Computed values

compound  method  remark  O* coverage [ML]
oxygen adsorbed on Ir(111) after dosing 10 L O$_2$ at 450 K  kinetic Monte Carlo on PET-MAD (a learned potential)  -  0.64
O adlayer formed by exposing a monolayer of Pd on Au(111) to 1000 langmuir of O$_2$ at 200 K  kinetic Monte Carlo on the mean of r2SCAN and BEEF-vdW  -  0.24
oxygen adsorbed on Pd(111) after dosing 30 L O$_2$ at 200 K  kinetic Monte Carlo on the mean of r2SCAN and BEEF-vdW  -  0.21
oxygen adsorbed on Pt(111) after dosing 100 L O$_2$ at 300 K  kinetic Monte Carlo on the mean of r2SCAN and BEEF-vdW  a saddle wasn't confirmed  0.016
oxygen on W(110), after 2 L of O2 at 600 K  kinetic Monte Carlo on PET-MAD (a learned potential)  -  0.41
oxygen on a monolayer of Ru on Pt(111), after 1 L of O2 at 600 K  kinetic Monte Carlo on the mean of r2SCAN and BEEF-vdW  -  0.078
oxygen adsorbed on Ru(0001) after dosing 7 L O$_2$ at 400 K  kinetic Monte Carlo on the mean of r2SCAN and BEEF-vdW  -  0.43
oxygen adsorbed on Ag(111) after dosing 30 L O$_2$ at 400 K  kinetic Monte Carlo on PET-MAD (a learned potential)  -  0.21
oxygen adsorbed on Nb(110) after dosing 3 L O$_2$ at 350 K  kinetic Monte Carlo on the mean of r2SCAN and BEEF-vdW  -  0.31
O adlayer formed by exposing a monolayer of Rh on Ir(111) to 10 langmuir of O$_2$ at 450 K  kinetic Monte Carlo on r2SCAN (VASP)  -  0.22
oxygen adsorbed on Co(0001) after dosing 3 L O$_2$ at 300 K  kinetic Monte Carlo on BEEF-vdW (Quantum ESPRESSO)  -  0.33
oxygen on Os(0001), after 1000 L of O2 at 250 K  kinetic Monte Carlo on PET-MAD (a learned potential)  -  0.91
oxygen adsorbed on Mo(110) after dosing 30 L O$_2$ at 300 K  kinetic Monte Carlo on the mean of r2SCAN and BEEF-vdW  -  0.88
oxygen adsorbed on Zr(0001) after dosing 1 L O$_2$ at 400 K  kinetic Monte Carlo on PET-MAD (a learned potential)  -  0.34
oxygen adsorbed on Rh(111) after dosing 1000 L O$_2$ at 250 K  kinetic Monte Carlo on r2SCAN (VASP, hop ceiling: 10)  -  0.49
oxygen on a monolayer of Pt on Ir(111), after 1000 L of O2 at 250 K  kinetic Monte Carlo on the mean of r2SCAN and BEEF-vdW  -  0.00
oxygen adsorbed on V(110) after dosing 300 L O$_2$ at 250 K  kinetic Monte Carlo on PET-MAD (a learned potential)  -  0.92
oxygen adsorbed on Ti(0001) after dosing 10 L O$_2$ at 450 K  kinetic Monte Carlo on BEEF-vdW (Quantum ESPRESSO)  -  0.69
oxygen on Al(111), after 10 L of O2 at 450 K  kinetic Monte Carlo on the mean of r2SCAN and BEEF-vdW  a bulk oxide is more stable  0.61
oxygen adsorbed on Au(111) after dosing 300 L O$_2$ at 600 K  kinetic Monte Carlo on PET-MAD (a learned potential)  -  0.012